DFT results

r2SCAN-D4/SMD//B3LYP-D4 gives the aqueous cleavage of the Si-Si bond of Si(SiH3)(OH)2-SiH3 (a cluster model of silicon) by H2F3⁻ (3 further explicit waters, etchant at 1 mol/L, associative path) (remark: this method missed its lab check; the change with temperature is unreliable) a log10 of the pseudo-first-order Eyring rate constant per bond in s⁻¹ at 80 °C and 1 mol/L etchant of 4.7.

LC-ωPBE-D3(BJ)/SMD//B3LYP-D4 gives the aqueous oxidation of the Si-Si bond of Si(OSiH3)2(SiH3)-SiH3 (a cluster model of silicon under its native oxide) by peracetic acid (stepwise oxidation mechanism, 3 additional explicit waters, etchant concentration 1 mol/L) (remark: this method missed its lab check; the change with temperature is unreliable) a log10 of the pseudo-first-order Eyring rate constant per bond in s⁻¹ at 80 °C and 1 mol/L etchant of -4.7.

LC-ωPBE-D3(BJ)/SMD//B3LYP-D4 predicts that the aqueous cleavage of the Si-Si bond of SiH2(SiH3)-SiH3 (a cluster model of silicon) by HF (3 further explicit waters, etchant at 1 mol/L, direct path with no adduct) (remark: this method missed its lab check; the change with temperature is unreliable) has a log10 of the pseudo-first-order Eyring rate constant per bond in s⁻¹ at 80 °C and 1 mol/L etchant of -5.5.

LC-ωPBE-D3(BJ)/SMD//B3LYP-D4 predicts that the aqueous oxidation of the Si-H bond of Si(GeH3)3-H (a cluster model of SiGe) by H2O2 (3 further explicit waters, etchant at 1 mol/L, multistep oxidation) (remark: this method missed its lab check; the change with temperature is unreliable) has a log10 of the pseudo-first-order Eyring rate constant per bond in s⁻¹ at 80 °C and 1 mol/L etchant of -13.4.

PBE0-D3(BJ)/SMD//B3LYP-D4 gives Ga-O bond breaking by H3PO4(aq) in Ga2O3 modeled as a Ga(OH)F(H2O)-OGa(OH)2(H2O) cluster (3 added explicit waters, c(etchant) = 1 mol/L, via initial addition of the new group to the metal) (remark: this method missed its lab check; the change with temperature is unreliable; the metal has fewer neighbors than in many solids, so may react far more easily than its film; the metal may hold too few waters; ωB97M-V's barriers on metals are below measured ones; forms with a further bridge, which can be much lower, were left out) a log10 of the pseudo-first-order Eyring rate constant per bond in s⁻¹ at 80 °C and 1 mol/L etchant of 6.3 and a log10 of the pseudo-first-order Eyring rate constant per bond in s⁻¹ at 160 °C and 1 mol/L etchant of 7.5.

LC-ωPBE-D3(BJ)/SMD//B3LYP-D4 predicts that the aqueous cleavage of the Si-C bond of Si(OH)3-C≡CH (a cluster model of a low-k film, as made or after a plasma) by HF2⁻ (3 added explicit waters, c(etchant) = 1 mol/L, along the associative path) (remark: this method missed its lab check; the change with temperature is unreliable; B3LYP-D4 and ωB97M-V disagree, so the saddle may be misplaced) has a log10 of the pseudo-first-order Eyring rate constant per bond in s⁻¹ at 80 °C and 1 mol/L etchant of 0.9.

PBE0-D3(BJ)/SMD//B3LYP-D4 predicts that the aqueous-phase reaction of H2O with SiH2(SiH3)-SiH3 (Si cluster model) that breaks the Si-Si bond (extra explicit H2O: 3, medium: pure water, mechanism: direct with no adduct) (remark: this method missed its lab check; the change with temperature is unreliable) has a log10 of the Eyring rate constant per bond (s⁻¹) in pure water at 80 °C of -7.4 and a log10 of the Eyring rate constant per bond (s⁻¹) in pure water at 160 °C of -5.0.

LC-ωPBE-D3(BJ)/SMD//B3LYP-D4 predicts that Ge-Si bond breaking by HF(aq) in SiGe modeled as a Ge(SiH3)(OH)2-SiH3 cluster (3 added explicit waters, c(etchant) = 1 mol/L, along the associative path) (remark: this method missed its lab check; the change with temperature is unreliable; ωB97M-V's barriers for Ge and SiGe are far above those from measured etch rates) has a log10 of the pseudo-first-order Eyring rate constant per bond in s⁻¹ at 80 °C and 1 mol/L etchant of -12.7.